Simulation summary

Formula  Space group  Case  Functional  Remark  Result  measured
Y$_{4}$HfGe$_{3}$O$_{14}$  #166  -  SevenNet-0+D3(BJ) (machine-learned potential)  -  average volume per atom 11.7 Å³/atom  -
Mg2HgZn2S5  I-4m2  -  PET-OMat-S+D3(BJ) (machine-learned potential)  -  C$_{44}$ 31.60 GPa; Poisson's ratio (Voigt–Reuss–Hill average) 0.346; longitudinal acoustic velocity (polycrystalline average) 4.795 km/s; polycrystalline shear wave velocity 2.327 km/s; Debye temperature from elastic wave velocities 278.8 K  -
hcp Ar  P63/mmc  at 4 GPa  rVV10  -  effective mass of electrons 0.46 m_e  Ar (solid, Fm-3m) at ambient pressure: electron mass = 0.5 m_e (from Wannier series of Xe impurity, impurity exciton spectra)
Hf3Ti2Se9Te  P3m1  -  rev-vdW-DF2  -  theoretical energy band gap 0.00 eV  -
β-tin  #141  -  r²SCAN+SOC  doubtful: it includes the strain energy of another functional's geometry  energy relative to the diamond cubic phase 121.6 meV atom⁻¹  -
RbTlSc2Se4  P-6m2  on the lattice of RbTlSc2S4  r2SCAN meta-GGA  -  C$_{33}$ 134.5 GPa; C$_{44}$ 45.88 GPa; Poisson's ratio (Voigt–Reuss–Hill average) 0.291; longitudinal acoustic velocity (polycrystalline average) 4.514 km/s; polycrystalline shear wave velocity 2.451 km/s; Debye temperature from elastic wave velocities 283.1 K  -
MnOsSi2  P21  -  r2SCAN meta-GGA  -  average volume per atom 12.9 Å³/atom  -
CsRbNa2Cd2O4  C2  +1.2% biaxial strain in the (001) plane  DFT (PBEsol)  -  average volume per atom 18.6 Å³/atom  -
zinc germanium phosphide  #39  -  GW (G0W0 from PBEsol)  -  theoretical E$_{g}$^dir 0.917 eV  ZnGeP2 (chalcopyrite, I-42d): smallest direct gap = 2.34 eV (298 K, at Gamma)
GdNiMg$_{4}$Ge$_{2}$  #166  -  DFT (PBEsol)  -  ΔE$_{f}$ -0.24 eV/atom  -
RhSn2  I4/mcm  +2% biaxial strain in the (001) plane  MACE-MPA-0 (machine-learned potential)  -  strain energy E$_{s}$ 11.23 meV atom⁻¹; mean in-plane stress σ$_{∥}$ (positive = tensile) 4.309 GPa  -
CoPt$_{2}$Ni$_{8}$  #12  biaxially strained by -1% in the (010) plane  r2SCAN meta-GGA  -  DOS within ~0.4 eV of E$_{F}$ 1.058 states/eV per atom; spin polarization P close to the Fermi level -69.83 %; largest on-site spin moment 2.042 μ_B  -
Fe$_{5}$Ge$_{3}$  #140  -  SevenNet-l3i5 (machine-learned potential)  -  ΔE$_{f}$ -0.13 eV/atom  -
6H-zinc sulfide  -  biaxially strained by -1% in the (10$\bar{1}$0) plane  r2SCAN meta-GGA  -  strain energy E$_{s}$ 1.917 meV atom⁻¹; mean in-plane stress σ$_{∥}$ (positive = tensile) -1.446 GPa  -
Zn2PN3  Cmc21  +2.4% uniaxial strain along [100]  PET-OMAD-S (machine-learned potential)  -  average volume per atom 10.5 Å³/atom  -
Ti$_{3}$WCu$_{2}$  #123  -  TM  -  ΔE$_{f}$ -0.02 eV/atom  -